Simulation summary

Q: What does HSE06 give for an O vacancy with added H and Cl near the interface of Si4O5N2 on Si(001) (depth in a-Si4O5N2 = 0.3 Å, relative to interface 1) (remark: one site in one model; its depth differs with its charge; not checked against measurements)?
A: The passivation reaction energy (exothermic negative), exchanging atoms with H2 and Cl2 gas molecules, Fermi level at mid-gap of silicon is -1.56 eV and the passivation reaction energy (negative if exothermic) from HCl (Fermi level at mid-gap of Si) is -0.58 eV.